First-principles data

Calculations on CdRu2Tm3 in #123 with r2SCAN yield a ρ_calc of 11.00 g cm⁻³, a ΔE vs. competing phases of -9 meV/atom and a DOS(EF) of 0.59 per eV per atom.

Calculations on GeSSe in #14 with r²SCAN+rVV10 yield a ρ_calc of 3.95 g cm⁻³, a ΔE vs. competing phases of 7 meV/atom and a cohesion energy of 3.62 eV atom⁻¹. As measured, GeSSe (β) has a density of 3.6 g/cm³ (after shock compression).

Calculations on ZnB2Se4 in I-4 with r²SCAN+rVV10 yield a ρ_calc of 5.18 g cm⁻³ and a cohesion energy of 3.93 eV atom⁻¹.

Calculations on Ge3O7 in #1 (spin-unpolarized) with r2SCAN yield a ρ_calc of 3.94 g cm⁻³ and a cohesion energy of 4.58 eV atom⁻¹.

Calculations on Sr3MgV12O32 in C2/m with r²SCAN+U yield a ρ_calc of 3.61 g cm⁻³ and a ΔE vs. competing phases of 28 meV/atom.

Calculations on MnO4Pt in #14 with r2SCAN yield a ρ_calc of 8.74 g cm⁻³, a ΔE vs. competing phases of 7 meV/atom and a cohesion energy of 4.69 eV atom⁻¹.

Calculations on brannerite-type CoO6V2 with r²SCAN+U yield a ρ_calc of 4.24 g cm⁻³ and a ΔE vs. competing phases of -4 meV/atom.

With r2SCAN, we obtain for chalcopyrite As2MgSn a ρ_calc of 4.40 g cm⁻³, a ΔE vs. competing phases of -41 meV/atom and a cohesion energy of 3.08 eV atom⁻¹.

With r²SCAN+rVV10, we obtain for Heusler Ag2InSc a ρ_calc of 8.27 g cm⁻³, a ΔE vs. competing phases of -36 meV/atom, a cohesion energy of 3.65 eV atom⁻¹ and a DOS(EF) of 0.37 per eV per atom.

Calculations on HgPb3 in #123 with r²SCAN+rVV10 yield a ρ_calc of 11.95 g cm⁻³, a ΔE vs. competing phases of 6 meV/atom, a cohesion energy of 2.51 eV atom⁻¹ and a DOS(EF) of 0.46 per eV per atom.

With r²SCAN+D4, we obtain for AlCuP2S6 in #146 a ρ_calc of 2.88 g cm⁻³ and a ΔE vs. competing phases of 3 meV/atom.

Calculations on RhSiTa in #62 with r2SCAN yield a ρ_calc of 11.92 g cm⁻³, a ΔE vs. competing phases of -150 meV/atom, a cohesion energy of 6.91 eV atom⁻¹ and a DOS(EF) of 0.17 per eV per atom.

Calculations on Ga2S5Se in #1 with r²SCAN+rVV10 yield a ρ_calc of 3.24 g cm⁻³, a ΔE vs. competing phases of 169 meV/atom and a cohesion energy of 3.36 eV atom⁻¹.

With r²SCAN+rVV10, we obtain for chalcopyrite As2CdSi a ρ_calc of 5.09 g cm⁻³, a ΔE vs. competing phases of -49 meV/atom and a cohesion energy of 3.26 eV atom⁻¹. When As2CdSi (I-42d) is measured, the density is 5.12 g/cm³ (chalcopyrite, from lattice constants).

Calculations on Ga7Ti8RuF48 in P-1 with HSE06 yield a ρ_calc of 3.58 g cm⁻³ and a ΔE vs. competing phases of 28 meV/atom.

With r2SCAN, we obtain for Ag16Ge7Hg8IrO32 in #1 a ρ_calc of 7.85 g cm⁻³, a ΔE vs. competing phases of 94 meV/atom, a cohesion energy of 3.45 eV atom⁻¹ and a DOS(EF) of 0.05 per eV per atom.